monoclinic Mo₂S₃Se (space group #11), atomically thin sheet, 2 layers; LDA; harmonic average of the effective mass of holes over crystal directions: 1.440 mₑ
monoclinic Li₂O₆Si₂Zn (space group #3); PBE; harmonic average of the effective mass of holes over crystal directions: 2.362 mₑ
monoclinic Al₂GaInSb₄ (space group #8); PBE+D3; harmonic average of the effective mass of holes over crystal directions: 0.097 mₑ
monoclinic In₃O₁₄ScSi₄ (space group #5); PBEsol (remark: doubtful); harmonic average of the effective mass of holes over crystal directions: 2.304 mₑ
rhombohedral BiGeSbTe₄ (space group #160); rev-vdW-DF2; harmonic average of the effective mass of holes over crystal directions: 0.070 mₑ
monoclinic GaIn₃SSe₃ (space group #6), atomically thin sheet, 1 layer; r²SCAN+rVV10 (remark: doubtful); harmonic average of the effective mass of holes over crystal directions: 6.682 mₑ
WMoS2Se2 (space group Cm), sheet, 2 layers; PBE+D3(BJ); harmonic average of the effective mass of holes over crystal directions: 1.114 mₑ
monoclinic Pb₆S₃SeTe₂ (space group #12); PBEsol (remark: doubtful); harmonic average of the effective mass of holes over crystal directions: 0.104 mₑ
In2Ga4ScAlO12 (space group P1); PBE; harmonic average of the effective mass of holes over crystal directions: 0.918 mₑ
rhombohedral CdO₃Zr (space group #155); PBE; harmonic average of the effective mass of holes over crystal directions: 1.561 mₑ; arithmetic mean of the Voigt and Reuss shear moduli: 38.07 GPa; polycrystalline Young's modulus (Hill): 104.3 GPa; elastic tensor component C11: 208.8 GPa; elastic tensor component C12: 128.7 GPa; elastic tensor component C13: 87.27 GPa
monoclinic Al₄LiNa₃O₈ (space group #5); PBE; harmonic average of the effective mass of holes over crystal directions: 2.571 mₑ; energy of mixing ΔE_mix (reference states: LiAlO₂ and NaAlO₂, both in space group P41212): 17.09 meV per atom
orthorhombic Al₃Ga₄P₈Sc (space group #42); PBEsol; harmonic average of the effective mass of holes over crystal directions: 0.463 mₑ; energy of mixing ΔE_mix (reference states: GaAlP₂ and GaScP₂, both in space group P4̄m2): 18.55 meV per atom
SiGe3As4O2 (space group P1); PBEsol; harmonic average of the effective mass of holes over crystal directions: 0.430 mₑ; energy of mixing ΔE_mix (reference states: Si₂As₂O and Ge₂As₂O, both in space group Cmc21): -2.876 meV per atom
trigonal Cl₆Cu₃Li₂Na (space group #157); LDA (remark: doubtful); harmonic average of the effective mass of holes over crystal directions: 1.221 mₑ
triclinic Hf₃O₄S₂Te₂Zr (space group #1); LDA; harmonic average of the effective mass of holes over crystal directions: 0.550 mₑ; energy of mixing ΔE_mix (reference states: Zr₂O₂STe and Hf₂O₂STe, both in space group P21): -0.108 meV per atom
orthorhombic InN₃ScY (space group #44); r2SCAN (remark: doubtful); harmonic average of the effective mass of holes over crystal directions: 0.626 mₑ
monoclinic I₄PbSn (space group #10); GLLB-SC; harmonic average of the effective mass of holes over crystal directions: 0.738 mₑ
cubic Ag₃Br₄Cu (space group #215); r²SCAN+D4; harmonic average of the effective mass of holes over crystal directions: 0.809 mₑ; arithmetic mean of the Voigt and Reuss shear moduli: 1.69 GPa; polycrystalline Young's modulus (Hill): 5.01 GPa; highest zone-center phonon frequency of the computed cell: 153.9 cm-1; energy of mixing ΔE_mix (reference states: AgBr and CuBr, both in space group F4̄3m): 2.057 meV per atom; Poisson's ratio (Hill): 0.478
cubic Cs₃H₄Rb (space group #221); PBEsol; harmonic average of the effective mass of holes over crystal directions: 0.583 mₑ; arithmetic mean of the Voigt and Reuss shear moduli: 7.76 GPa; polycrystalline Young's modulus (Hill): 18.76 GPa; highest zone-center phonon frequency of the computed cell: 523.1 cm-1; energy of mixing ΔE_mix (reference states: CsH and RbH, both in space group Fm3̄m): 7.87 meV per atom
tetragonal InN₅Sc₄ (space group #139); PBE (remark: doubtful: the gap is so narrow that the bands may be inverted); harmonic average of the effective mass of holes over crystal directions: 0.377 mₑ
rhombohedral Ga₂InO₆Sc (space group #146); PBEsol (remark: doubtful); harmonic average of the effective mass of holes over crystal directions: 1.909 mₑ
cubic O₈SiSnZn₄ (space group #216); PBEsol (remark: doubtful: two programs disagree under PBEsol); harmonic average of the effective mass of holes over crystal directions: 2.326 mₑ
triclinic Br₅Cl₃NbTa (space group #1); r²SCAN+SOC (remark: doubtful); harmonic average of the effective mass of holes over crystal directions: 9.254 mₑ
monoclinic SnCN₂H₅IBr₂ (space group #6); PBEsol+D3; harmonic average of the effective mass of holes over crystal directions: 0.198 mₑ